{"formula": "monoclinic ZrO2", "sg": "P21/c", "case": "Ta on Zr's site next to Y on Zr's site, charge 0", "xc": "DFT-r2SCAN", "remark": "such values missed their lab check, which had only other elements", "initial-state Zr 3d core-level binding energy shift relative to the pristine crystal for an atom 2.8 Å from the defect center [eV]": 0.05}